When a Zn atom (bonded to 4 O; 3.32 Å from the defect) at an O vacancy holding one H (charge -1; as H on metal; the missing O was bonded to 1 In, 1 Ga and 1 Zn; nearest metals Ga at 1.4 Å, In at 1.7 Å, Zn at 2.2 Å, Zn at 3.3 Å and In at 3.5 Å) in InGaZnO<sub>4</sub> in the amorphous state is calculated with HSE06 on r2SCAN geometries (remark: such values missed their lab check; a learned potential made the glass; metals trap two of the electrons, and in HSE06 such forms are almost never as stable as charge +1; the sign means little, as η is near 1), the ⁶⁷Zn NQCC (C_Q) is -16.3 MHz. We ran HSE06 on r2SCAN geometries on a Zn atom (bonded to 5 O; to 4 O without the defect; 3.78 Å from the defect) at interstitial H (charge +1; as a hydroxyl; nearest metals Zn at 2.3 Å, Ga at 2.5 Å, Zn at 2.5 Å, In at 2.6 Å and Zn at 2.9 Å) in amorphous In-Ga-Zn oxide (In:Ga:Zn = 1:1:4) (remark: such values missed their lab check; a learned potential made the glass; includes a lasting rearrangement of the glass) and found that its ⁶⁷Zn NQCC (C_Q) is 18.5 MHz.